Computed values

FePd in R-3m, at 3 GPa by LDA (VWN) → calculated bandgap 0.0 eV
Ta3Nb2N5 in #38, -1% biaxial strain in the (001) plane by DFT (r2SCAN) → calculated bandgap 0.0 eV
rock-salt CaSe in Fm-3m by HSE06@PBE → calculated bandgap 3.2 eV [observed: band gap = 3.85 eV (NaCl type, single crystal, 2 K, indirect, X conduction band to Gamma valence band)]
SnZnO2 in #99, at 1 GPa by r²SCAN+D3(BJ) → calculated bandgap 1.2 eV
La2RuAlO6 in #225 by hybrid DFT (HSE06) → calculated bandgap 0.0 eV
Mn6RuPd in P-6m2, +0.75% biaxial strain in the (0001) plane by WC → calculated bandgap 0.0 eV
HfTaN2 in #187, at 4 GPa by PW91 → calculated bandgap 0.0 eV
ZrSnS4 in #164 by DFT-LDA → calculated bandgap 0.5 eV
SiCO4 in C2, at 7.5 GPa by hybrid DFT (HSE06) → calculated bandgap 6.8 eV
Cd3SeTe2 in #8, +1% uniaxial strain along [001], other dimensions held by DFT (PBE) → calculated bandgap 0.6 eV
Au2AlBC2 in #187 by MS2 → calculated bandgap 0.0 eV
WMo2ReS8 in #187, -1.2% biaxial strain in the (0001) plane by DFT-LDA → calculated bandgap 0.0 eV
SnPb3Te4 in #160 by WC → calculated bandgap 0.0 eV
AuAl2Bi2 in C2/c, +1% uniaxial strain along [001] by DFT (PBE) → calculated bandgap 0.0 eV
ZrGeHf2O8 in #143, at 8 GPa by HSE06@PBE → calculated bandgap 6.0 eV
tetragonal barium dioxide, +5.4% shear strain between [001] and [100] by PBE0@PBE → calculated bandgap 4.7 eV
ZrCuSi2 in #129, -3% biaxial strain in the (001) plane, other dimensions held by LDA (VWN) → calculated bandgap 0.0 eV
In3GaTe4 in #156 by HSE06@PBE → calculated bandgap 0.6 eV
Al4P2AsSb in #25, +1.5% uniaxial strain along [001] by PBE0@PBE → calculated bandgap 1.7 eV
GaAlBN3 in #156 by DFT (r2SCAN) → calculated bandgap 3.4 eV
Mg2CdZn3O6 in #146, -1.2% uniaxial strain along [0001] by HSE03 → calculated bandgap 2.7 eV
ScGa2AlO6 in #146, R3 order with 46% unlike pairs by revPBE → calculated bandgap 4.0 eV
Co2PdFe in #11, -2.25% biaxial strain in the (001) plane by DFT (r2SCAN) → calculated bandgap 0.0 eV
t-hafnium dioxide, +1.6% biaxial strain in the (001) plane, other dimensions held by PBE0@PBE → calculated bandgap 7.1 eV [observed: unstrained HfO2 (phase not stated): band gap = 6.0 eV]
ScGaN2 in #166, on the lattice of ScInN2 by PBE0 → calculated bandgap 2.5 eV
K6MnSe4 in #186, no spin by DFT (PBEsol) → calculated bandgap 0.0 eV
Ga3AlN3Sb in #156 by hybrid DFT (HSE06) → calculated bandgap 0.0 eV
In2GaAs3 in #44, -1% biaxial strain in the (001) plane by DFT (PBE) → calculated bandgap 0.0 eV
WMoGeSi3 in P4mm by DFT (r2SCAN) → calculated bandgap 0.0 eV
CsMnH3 in Pm-3m by PBE0 → calculated bandgap 3.6 eV
TiWO5 in #107 by DFT (PBEsol) → calculated bandgap 0.7 eV
HfZrGeSiSe8 in #82 by DFT (PBE) → calculated bandgap 0.0 eV